According to PBEsol ΔSCF on HSE06 geometries, an N atom (bonded to 1 N at 1.26 Å and 2 Ga at 2.02 to 2.08 Å; 1.6 Å from the defect's centre; 5.7 Å into the GaN from the interface at the N face (000-1) of GaN) at a Ga vacancy (charge +3; 4.2 Å into the GaN from the interface at the N face (000-1) of GaN) in a stack of Al2O3/GaN(0001) interface (remark: atoms' shifts narrowly missed their lab check; one small model of the interface; the glass has partly ordered; atoms move off their sites) has a final-state (screening) part of the N 1s shift (relative to the same atom without the defect) of -0.23 eV.